{"compound": "reaction CH3C(CH2)CH2* + O* → tmm* + OH* on Mo(111)", "system": "tmm: trimethylenemethane", "method": "rev-vdW-DF2", "C–H distance in the transition state, breaking bond [angstrom]": 1.46, "d_TS(H-O), forming bond [angstrom]": 1.27, "rigid-slab imaginary frequency at the first-order saddle point, given as a positive number [cm^-1]": 1471, "q_Bader(ads) at the TS [e]": -1.67, "ZPE correction to the forward barrier [eV]": -0.13}
{"compound": "CH2CHC* + O* -> CHCHC* + OH* on Rh (111)", "method": "rev-vdW-DF2", "C–H distance in the transition state, breaking bond [angstrom]": 1.41, "d_TS(H-O), forming bond [angstrom]": 1.24, "rigid-slab imaginary frequency at the first-order saddle point, given as a positive number [cm^-1]": 1563, "q_Bader(ads) at the TS [e]": -0.96, "ZPE correction to the forward barrier [eV]": -0.15}
{"compound": "loss of one H atom from adsorbed CH3NHCHCH2 to the Co(0001) surface, leaving CH3NHCCH2* and H*", "method": "rev-vdW-DF2", "C–H distance in the transition state, breaking bond [angstrom]": 1.61, "rigid-slab imaginary frequency at the first-order saddle point, given as a positive number [cm^-1]": 815, "q_Bader(ads) at the TS [e]": -0.39, "ZPE correction to the forward barrier [eV]": -0.15}
{"compound": "cyclo[CH2CH2CH2CHCH]* → cyclo[CH2CH2CHCHCH]* + H* on Al/Sc-terminated Al3Sc(111)", "method": "rev-vdW-DF2", "C–H distance in the transition state, breaking bond [angstrom]": 1.58, "rigid-slab imaginary frequency at the first-order saddle point, given as a positive number [cm^-1]": 795, "q_Bader(ads) at the TS [e]": -1.15, "ZPE correction to the forward barrier [eV]": -0.17}
{"compound": "reaction cyclo[CH2CH2CH2CH2CH2CH2]* → cyclo[CH2CH2CH2CH2CH2CH]* + H* on Si-terminated hexagonal MoSi2(10-11)", "method": "rev-vdW-DF2", "C–H distance in the transition state, breaking bond [angstrom]": 1.62, "rigid-slab imaginary frequency at the first-order saddle point, given as a positive number [cm^-1]": 1092, "q_Bader(ads) at the TS [e]": -0.45, "ZPE correction to the forward barrier [eV]": -0.20}
{"compound": "cyclo[CCH(O)CHCH2CHCH]_ad + O_ad → cyclo[CCH(O)CHCHCHCH]_ad + OH_ad on the (211) surface of Ir", "method": "rev-vdW-DF2", "C–H distance in the transition state, breaking bond [angstrom]": 1.44, "d_TS(H-O), forming bond [angstrom]": 1.18, "rigid-slab imaginary frequency at the first-order saddle point, given as a positive number [cm^-1]": 1493, "q_Bader(ads) at the TS [e]": -1.28, "ZPE correction to the forward barrier [eV]": -0.16}
{"compound": "loss of one H atom from adsorbed CH3C(CH3)O to the Ru(0001) surface, leaving CH3C(CH2)O* and H*", "method": "rev-vdW-DF2", "C–H distance in the transition state, breaking bond [angstrom]": 1.41, "rigid-slab imaginary frequency at the first-order saddle point, given as a positive number [cm^-1]": 660, "q_Bader(ads) at the TS [e]": -0.52, "ZPE correction to the forward barrier [eV]": -0.12}
{"compound": "the reaction CH2CHCH* + O* → CHCHCH* + OH* on Ni(111)", "method": "rev-vdW-DF2", "C–H distance in the transition state, breaking bond [angstrom]": 1.42, "d_TS(H-O), forming bond [angstrom]": 1.28, "rigid-slab imaginary frequency at the first-order saddle point, given as a positive number [cm^-1]": 1551, "q_Bader(ads) at the TS [e]": -1.30, "ZPE correction to the forward barrier [eV]": -0.14}
{"compound": "the reaction CH3CHCH2* → CH3CCH2* + H* on Al/Rh-terminated RhAl(110)", "method": "rev-vdW-DF2", "C–H distance in the transition state, breaking bond [angstrom]": 1.70, "rigid-slab imaginary frequency at the first-order saddle point, given as a positive number [cm^-1]": 722, "q_Bader(ads) at the TS [e]": -0.40, "ZPE correction to the forward barrier [eV]": -0.17}